Simulation summary

With PBEsol ΔSCF on r²SCAN+rVV10 geometries, we obtain for a surface Al atom (bonded to 2 F and 3 O, and to Cl of the adsorbate; 3.3 Å below the adsorbate-free surface's top heavy atom) beside intact adsorbed TiCl4 on amorphous Al2O3 with 7.2 F per nm² (coverage 0.90 per nm²) (remark: its lab check passed, but had no case like this; one small patch, and a learned potential made the glass; the surface is metastable, as it has a lower form; partly dissociated, with a bond stretched by over 18%; a bond of the surface opens) a core-level Al 2p3/2 binding-energy shift (relative to the substrate's own line) of 0.39 eV.